Simulation summary

| Formula | experiment | Theory | Remark | Result |
|---|---|---|---|---|
| P63/mmc Ti2AlN(10-10) on P63/mmc Ti2InN(10-10) | - | r2SCAN+rVV10 | - | work of separation 3.86 J/m²; closest atomic contact across the interface 2.06 angstrom; contact potential 0.0393 eV |
| Pm-3m Sr3SnO(100) on Fm-3m Au(111), fit 3 | - | r2SCAN+rVV10 | - | work of separation 2.13 J/m²; closest atomic contact across the interface 3.10 angstrom; contact potential -2.27 eV |
| B2 HoMg(100)/orthorhombic Ta3N5(110) | - | r2SCAN+rVV10 | this method failed a lab check: work of separation | work of separation 2.93 J/m² |
| Fm-3m NaH(100) on P-1 HfZrO4(101) [baddeleyite (-101)] | - | r2SCAN+rVV10 | - | work of separation 1.10 J/m²; closest atomic contact across the interface 2.00 angstrom; dipole potential step across the interface -1.87 eV |
| Ir(111) on a SnO2(110) substrate | - | r2SCAN+rVV10 | this method failed a lab check: a work of adhesion's change between two substrates | work of separation 1.77 J/m²; work of adhesion (capped at twice the metal surface energy) 1.77 J/m²; equilibrium wetting angle θ_eq 113 degrees |
| bcc Nb(110)/tetragonal Ti2N(110) | - | r2SCAN+rVV10 | - | work of separation 3.74 J/m²; closest atomic contact across the interface 2.19 angstrom; contact potential 0.997 eV |
| hexagonal NbN(10-10)/bcc V(100) | - | r2SCAN+rVV10 | - | work of separation 5.25 J/m²; closest atomic contact across the interface 1.86 angstrom; contact potential 1.59 eV |
| hexagonal Nb2AlC(0001)/fcc Au(110), coincidence cell 3 | - | r2SCAN+rVV10 | - | work of separation 3.93 J/m²; closest atomic contact across the interface 2.68 angstrom; contact potential -0.301 eV |
| Cu(111) on a C-ended WC(0001) substrate | Cu on WC: work of adhesion 2.5 J/m² (1373 K, liquid metal, nonreactive, contact angle) | r2SCAN+rVV10 | - | work of separation 4.48 J/m²; work of adhesion (capped at twice the metal surface energy) 3.71 J/m²; equilibrium wetting angle θ_eq 0 degrees; metal–substrate distance 1.50 angstrom |
| face-centered cubic Ag(111)/monoclinic Te2O5(001) | - | r2SCAN+rVV10 | this method failed a lab check: work of separation | work of separation 0.825 J/m² |
| cubic KBr(110)/rhombohedral Al2O3(01-12) | - | r2SCAN+rVV10 | - | work of separation 0.480 J/m²; closest atomic contact across the interface 2.56 angstrom; dipole potential step across the interface -0.954 eV |
| orthorhombic PtSi(100)/monoclinic Ni3Sn4(20-1) | - | r2SCAN+rVV10 | - | work of separation 2.64 J/m²; closest atomic contact across the interface 2.16 angstrom; contact potential 0.630 eV |